formula, system, functional, remark, result
porous OSG (SiCOH) network of composition Si27C18O45H54 with three Si atoms for every two methyl groups, "reaction Si-O + CH3OH → Si-OCH3 + H-O of one molecule with one Si-O bond, at one 1.63 Å bond picked for a low product, with the attacked Si bonded to 3 O and 1 C, and the leaving O to 2 Si at an angle of 138° to the bond, with the molecule beside it, before it reacts", r²SCAN+rVV10, the glass is a bond-switching model, Si–O distance for the scissile bond (attacked to departing atom) 1.64 Å; d(Si–O) between the attacked atom and the O from the molecule 5.33 Å; distance between the attacking molecule's oxygen and the transferring hydrogen 0.97 Å; distance between the leaving-group oxygen and the transferring hydrogen 4.97 Å
amorphous In-Zn mixed oxide with a molar In-to-Zn ratio of 2:1, "In atom (with a share of the trapped electrons; neighbours O at 2.09, 2.20, 2.20 and 2.46 Å; nearest metal In at 3.13 Å; 1.71 Å from the defect) at an O vacancy (charge 0; the missing O was bonded to 3 In and 1 Zn; nearest metals In at 1.7 Å, In at 2.2 Å, Zn at 2.3 Å, In at 2.7 Å and Zn at 3.4 Å)", r2SCAN, "such values missed their lab check, which had only other elements; a learned potential made the glass; it may ionize in a larger cell", quadrupole coupling constant C_Q of ¹¹⁵In -238 MHz; electric-field-gradient (EFG) asymmetry η 0.35
one adsorbed Zn atom on an Rh(110) substrate, -, PBEsol, the same calculation in r2SCAN+rVV10 missed its lab check on metal adatoms, ΔE_ads from the free atom (negative = exothermic) -2.668 eV
gaseous SnO(OH)2, name: dihydroxooxotin, G0W0@ωB97X-D3(BJ)//ωB97X-D3(BJ), not checked against measurements, "IE of occupied level 8, numbered from the top with degenerate levels merged 18.5 eV; IE of occupied level 9, numbered from the top with degenerate levels merged 27.1 eV; IE of occupied level 10, numbered from the top with degenerate levels merged 31.4 eV"